| Compound | Symmetry | Method | n-type doping limit below the conduction band minimum [eV] | p-type Fermi-level pinning energy above the valence-band maximum [eV] | max(n-type doping limit below CBM, p-type doping limit above VBM) [eV] |
|---|---|---|---|---|---|
| tetragonal ZnInAlSe4 | I-4, No. 82 | the study of doping limits (r2SCAN, against HSE06's band edges) | 0.19 | 0.95 | 0.95 |